Formula; Symmetry; Case; experiment; Method; Result
Cs2Ge5; P63/mmc, No. 194; -; -; DFT (r2SCAN); formation energy -0.1 eV/atom
CrYB4; Pbam, No. 55; -; -; DFT (r2SCAN); net magnetic moment 0.0 μB/atom
CaIr4Zn2As2; I4/mmm; -; -; DFT (r2SCAN); "shear modulus 70.3 GPa; Young's modulus 183 GPa"
ScH2; Cmce; -; ScH2 (Fm-3m): formation enthalpy -48 kcal/mol (from dissociation pressures); DFT (PBE); formation energy -0.5 eV/atom
sodium lanthanum sulfide; P-3m1, No. 164; -; -; DFT (r2SCAN); "density 3.63 g/cm³; energy above competing phases 29 meV/atom; cohesive energy 4.83 eV/atom"
Ta2Hf2Ba3O12; P-4m2, No. 115; temperature: 1200; -; PET-MAD corrected by r2SCAN; "mean linear thermal expansion from 300 K to 1200 K in dynamics under a potential corrected by DFT 7.8 10⁻⁶/K; largest less least expansion among the cell's axes, from 300 K to 1200 K, in dynamics under a potential corrected by DFT 1.4 10⁻⁶/K; size of the mean linear thermal expansion from 300 to 1200 K 7.8 10⁻⁶/K"
Cr3O4; P-1; -; -; r2SCAN+U; volume 11 Å³/atom
RbCa2Ta3O10; P4/mmm; -; -; DFT (PBE); net magnetic moment 0.0 μB/atom
AlMoO6H6; R3, No. 146; -; -; r2SCAN+U+rVV10; "largest atomic moment 1.79 μB; magnetisation 0.00 T; lead of parallel spins over the best other order -1 meV per magnetic atom"
NaAgHgO2; I4mm; -; -; DFT (r2SCAN); net magnetic moment 0.0 μB/atom
IrCa3N3; Cmcm, No. 63; -; -; DFT (PBE); volume 16 Å³/atom
copper sulphate; P4/n, No. 85; -; CuSO4 (orthorhombic, Pnma): formation enthalpy -769.9 kJ/mol (298 K); DFT (r2SCAN); formation energy -1.2 eV/atom
vanadia; C2/m, No. 12; -; V2O5 (Pmmn): density 3.4 g/cm³ (given as relative density), cohesive energy 5.6292 eV per atom (0 K); r2SCAN+rVV10; "density 3.46 g/cm³; energy above competing phases 35 meV/atom; cohesive energy 5.90 eV/atom"
CoReB; Pnma, No. 62; -; -; DFT (r2SCAN); net magnetic moment 0.0 μB/atom
Ir3Mo; Pm-3m, No. 221; -; -; DFT (PBE); bulk modulus 335 GPa
Sn2Ca3NaK; R3m, No. 160; -; -; hybrid DFT (HSE06); theoretical band gap 0.8 eV